First-principles data

## Sc2ZrSe4 in Cmmm
HSE06 results
remark: doubtful: it includes the strain energy of another functional's geometry
formation energy: -1.77 eV/atom